Simulation summary

- Co4NiPtAl6 (space group C2/m): DFT-PBEsol energy of mixing ΔE_mix (reference states: Co2PtAl3 and Co2NiAl3, both in space group Cmmm) 4.055 meV per atom, ν_VRH 0.287, polycrystalline longitudinal sound velocity 6.410 km s⁻¹, polycrystalline transverse sound velocity 3.501 km s⁻¹, Debye characteristic temperature from elastic data 508.7 K